Ni3InBi (P-6m2) / PBE / lattice parameter a: 4.325 angstrom / cell parameter along the c axis: 5.200 angstrom
zirconia (Pbcn) / PBE / lattice parameter a: 4.990 angstrom / b lattice parameter: 5.802 angstrom / cell parameter along the c axis: 5.274 angstrom